Computed values

Within r²SCAN, Pt5Ge [C2/m] is found to have a Bader volume averaged over Pt sites of 16.3 Å^3 and a Bader volume averaged over Ge sites of 10.7 Å^3. Within r²SCAN, Ti2Fe2IrPtGa2 [P-4m2, No. 115] is found to have a main component Vzz of the EFG tensor at Ti of -0.76 ×10²¹ V/m², a Ti-site field-gradient asymmetry parameter of 0.83, an absolute value of eQV_zz/h at the titanium nucleus of 4.52 MHz, a highest Ti NQR frequency of 0.897 MHz, a main component Vzz of the EFG tensor at Ga of -1.05 ×10²¹ V/m² and a Ga-site field-gradient asymmetry parameter of 0.57. L12 TmPt3 was studied in r²SCAN, where its real dielectric function ε1(633 nm) equals 16 and its ε″(633 nm) equals 16. Within r²SCAN shifted to the HSE06 gap, Ca3AlP3 (calcium aluminum phosphide) [Cmce, No. 64] is found to have a computed optical absorption onset relative to Eg of 0.38 eV, an absorption threshold for vertical transitions at α = 10 μm⁻¹ of 2.69 eV, an α_direct at λ = 589 nm of 0.30 per μm and a theoretical maximum power conversion efficiency of a 0.5 μm thick solar cell from direct absorption of 15.7 %. intermetallic MgCo8 [I4/mmm, No. 139] was studied in r²SCAN, where its E_form equals 0.07 eV/atom. AuGe (gold germanide) [P6_3/mmc, No. 194] was studied in r²SCAN, where its average volume per atom equals 19.6 Å^3/atom. V [Pm-3n, No. 223] was studied in r²SCAN, where its total magnetic moment per atom equals 0.00 μ_B/atom. Sc6NS2 [P2_1/c, No. 14] was studied in r²SCAN, where its unscreened Drude plasma frequency ħω_p equals 1.87 eV, its smallest principal Drude plasma energy ħω_p equals 1.41 eV, its lowest plasmon energy equals 12.67 eV, its −ε1/ε2 at 633 nm equals 0.06, its fraction of incident sunlight absorbed by an opaque specimen equals 52 % and its T_vis of a 10 nm film equals 39 %. RbBaNbS4 (rubidium barium niobium sulfide) [P2_1/m, No. 11] was studied in r²SCAN+rVV10, where its me* along b equals 0.76 m_0, its electron effective mass at 10° from the c axis equals 1.8 m_0 and its conduction-band effective mass 10° off the bc-plane normal equals 3.5 m_0. intermetallic TaRh2Au [P4/mmm, No. 123] was studied in r²SCAN, where its mean Bader charge on tantalum atoms equals 1.63 e, its mean Bader charge on rhodium atoms equals -0.48 e and its mean Bader charge on gold atoms equals -0.68 e. Within r²SCAN+rVV10, Sn3Te2Se [C2/c, No. 15] is found to have a DOS at the Fermi level (SOC included) of 0.009 per eV per atom. LiTlZnF4 (lithium thallium zinc fluoride) [P2_1/m, No. 11] was studied in r²SCAN, where its mh* (∥ b) equals 1.1 m_0, its m*h (∥ [101]) equals 3.7 m_0 and its effective mass of holes in a direction inclined at 24° to [10−1] equals 30 m_0. Within r²SCAN, delta′-NbN is found to have a main component Vzz of the EFG tensor at Nb of 3.24 ×10²¹ V/m², a Nb-site field-gradient asymmetry parameter of 0.00, an absolute value of eQV_zz/h at the niobium nucleus of 25.1 MHz, a highest Nb NQR frequency of 4.18 MHz, a main component Vzz of the EFG tensor at N of -0.75 ×10²¹ V/m² and a N-site field-gradient asymmetry parameter of 0.00. Within r²SCAN shifted to the HSE06 gap, Ba2Pt(OH)8 [Pbca] is found to have an absorption threshold for vertical transitions at α = 1 μm⁻¹ of 5.02 eV, a computed optical absorption onset relative to Eg of 0.62 eV, an absorption threshold for vertical transitions at α = 10 μm⁻¹ of 6.13 eV, an α_direct at λ = 589 nm of 0.00 per μm and a theoretical maximum power conversion efficiency of a 0.5 μm thick solar cell from direct absorption of 0.0 %. Within r²SCAN, intermetallic MnNi2Ga2 [P-3m1, No. 164] is found to have an interband part of Im ε(ω) at a photon energy of 0.5 eV of 43, an interband part of Im ε(ω) at a photon energy of 0.75 eV of 30, an interband part of Im ε(ω) at a photon energy of 1 eV of 22, an interband part of Im ε(ω) at a photon energy of 1.25 eV of 15, an interband part of Im ε(ω) at a photon energy of 1.5 eV of 15 and an interband part of Im ε(ω) at a photon energy of 2 eV of 14. Y2CrO6 [I-42m] was studied in r²SCAN, where its G equals 26.0 GPa, its Young's modulus E equals 73.1 GPa, its Poisson's coefficient ν equals 0.41, its crystallographic density Dx equals 4.45 g/cm³, its bulk modulus under hydrostatic loading equals 133 GPa and its universal anisotropic index equals 5.8.